Simulation summary

Ag7Cu (P4/mmm) (-2% biaxial strain in the (110) plane) was studied in r2SCAN, where its perpendicular strain ε⊥ along the (110) normal equals 2.563 %.
Within HSE06, Hg2 Mg1 S1 Te2 (#119) ((110)-plane biaxial strain: +1%) is found to have a perpendicular strain ε⊥ along the (110) normal of -1.377 %.
Within r2SCAN, ScZrBi (I4/mmm) (-1.5% biaxial strain in the (110) plane) is found to have a perpendicular strain ε⊥ along the (110) normal of 1.074 %.
Nb4O5 (P42/nmc) (-2.4% biaxial strain in the (110) plane) was studied in r2SCAN, where its perpendicular strain ε⊥ along the (110) normal equals 1.923 %.
Al4 Ir1 Rh3 (#123) ((110)-plane biaxial strain: +1%) was studied in r2SCAN, where its perpendicular strain ε⊥ along the (110) normal equals -0.735 %.
Within r2SCAN, InBi (P4/nmm) (+1.6% biaxial strain in the (110) plane) is found to have a perpendicular strain ε⊥ along the (110) normal of -1.358 %.
Within HSE06, chalcopyrite cadmium germanium phosphide (#122) ((110)-plane biaxial strain: +2.4%) is found to have a perpendicular strain ε⊥ along the (110) normal of -1.427 %.
V3Cr5 (P4/mmm) (+2% biaxial strain in the (110) plane) was studied in r2SCAN, where its perpendicular strain ε⊥ along the (110) normal equals -2.059 %.
Within r2SCAN, Ge1 Hf1 Ti1 (#129) ((110)-plane biaxial strain: +1%) is found to have a perpendicular strain ε⊥ along the (110) normal of -0.577 %.
Within r2SCAN, Br2 Cl2 Cu1 Tl2 (#139) ((110)-plane biaxial strain: -1%) is found to have a perpendicular strain ε⊥ along the (110) normal of 0.612 %.
Within r2SCAN, Pt5PbP (P4/mmm) (-1.2% biaxial strain in the (110) plane) is found to have a perpendicular strain ε⊥ along the (110) normal of 0.898 %.
chalcopyrite silver gallium sulfide (#122) ((110)-plane biaxial strain: -1.6%) was studied in HSE06, where its perpendicular strain ε⊥ along the (110) normal equals 1.467 %.